DFT results

With rev-vdW-DF2, we obtain for H3Se2 (P1, No. 1) (at 1 GPa) an atomic volume of 15 Å³ per atom.
With r2SCAN, we obtain for MgPbSrH6 (P3m1, No. 156) an atomic volume of 12 Å³ per atom.
Calculations on GaIn3S4 (P3m1, No. 156) (on the lattice of In3GaSe4) with rev-vdW-DF2 yield a directional harmonic mean hole mass ⟨1/m_h*⟩⁻¹ of 0.467 m_e.
With HSE06+D3, we obtain for C22H18N4O6S2 (P21/c, No. 14) (+1% uniaxial strain along [100]) a largest O–ligand distance in the first coordination shell of 1.228 Å.
Calculations on Sn2ZnRh4Fe (P4/mmm, No. 123) with HSE12 (remark: not the ground state) yield a calculated VBM–CBM gap of 0.0 eV.
With r2SCAN, we obtain for Y4Si5Ge (C2/m, No. 12) (+0.5% uniaxial strain along [001]) a calculated VBM–CBM gap of 0.0 eV.
With WC, we obtain for SnCdO3 (R-3c, No. 167) a conduction-band effective mass of 0.14 m_e.
With PET-MAD-S 1.6 (machine-learned potential), we obtain for In3Sc4N7 (I4/mmm, No. 139) (-0.5% biaxial strain in the (001) plane) an E(ε) − E(0) of 0.658 meV per atom and an average of the two in-plane principal stresses (tension taken as positive) of -1.800 GPa.
With DD-RSH-CAM, we obtain for CdI2-type YbI2 (remark: 4f levels left out) a calculated VBM–CBM gap of 5.5 eV.
With PBEsol, we obtain for NiRu3W2 (Cm, No. 8) (+2.4% biaxial strain in the (100) plane, other dimensions held) a DOS within ~0.2 eV of E_F of 1.117 states/eV per atom, an E(ε) − E(0) of 31.08 meV per atom and an average of the two in-plane principal stresses (tension taken as positive) of 14.07 GPa.
With MACE-MPA-0 (machine-learned potential), we obtain for Fe3Pd2Co3 (P3m1, No. 156) (remark: without LO-TO splitting) a highest phonon wavenumber at q = 0 (without LO–TO splitting) of 230 cm⁻¹.
Calculations on C13H10P4O5 (C2, No. 5) with rVV10 (remark: doubtful) yield a directional harmonic mean hole mass ⟨1/m_h*⟩⁻¹ of 2.923 m_e.